We ran r2SCAN+rVV10 on the RuO2/o-Hf0.5Zr0.5O2/RuO2 stack in short circuit ((001)-oriented Pca2_1 film, O-terminated (100) electrodes) (8 cation planes thick, ordered alloy, rutile RuO2 strained to fit the film, abrupt single-domain model, polarization counted from cubic fluorite, with 1/2 O added and 1/2 H added for each outermost cation at its top interface, polarized toward the top interface, at the interface that the polarization points away from) (remark: not checked against measurements) and found that its surface density of contacts between the film's O and the electrode's Ru is 7.6 per nm², its minimum d(O–Ru) across the interface (film O, electrode Ru) is 1.78 Å, its mean interfacial bond length between film O and electrode Ru is 1.88 Å, its surface density of contacts between the film's Hf and the electrode's O is 6.3 per nm², its minimum d(Hf–O) across the interface (film Hf, electrode O) is 2.16 Å and its mean interfacial bond length between film Hf and electrode O is 2.38 Å.